Formula & Method & Remark & Activation barrier from the separately adsorbed reactants [eV] \\
\hline
the reaction RuF* + H* → Ru* + HF* on Ru(0001) & rev-vdW-DF2 & this method missed its lab check; the saddle is only one stage's, and another may be higher; DFT didn't follow the whole path & 1.60 \\